DFT (PBEsol) predicts that intermetallic Sc2FeRuIn2 (space group Amm2) (+2.4% uniaxial strain along [100]) has a volume of 17 Å³/atom.

DFT (LDA) gives strontium zinc gallium silicide (SrZn2GaSi) (space group I4mm) (remark: without LO-TO splitting) a top optical phonon of 344 cm-1.

HISS gives titanium carbide (Ti3C2) (space group R3m) a calculated band gap of 0.0 eV.

DFT (r2SCAN) gives ZrNb3 (space group Fm-3m) a density of 8.061 g/cm³, a mean distance to the nearest neighbour of 2.914 Å, a lattice constant a of 6.730 Å and a mean distance from the Zr site to its 8 nearest neighbours of 2.914 Å.